Simulation summary

Hf₂ZrTi₂N₅ (space group R3̄m, #166), uniaxial strain ∥ [0001]: +0.75% by MACE-MPA-0 (machine-learned potential) => volume per atom 11 Å3/atom